DFT results

At the r2SCAN level, cubic Li6PO5Cl (No. 216) shows a mean atomic volume of 11 Å³/atom. At the PET-OMAD-S (machine-learned potential) level, trigonal Nb2VC3 (No. 164) shows an incompressibility of 283 GPa. According to PBEsol, Ga5P3AsSb (R3m) has a computed band-gap energy of 0.0 eV. At the HSE06 level, tetragonal Sr2Cu (No. 139) shows a mean atomic volume of 37 Å³/atom.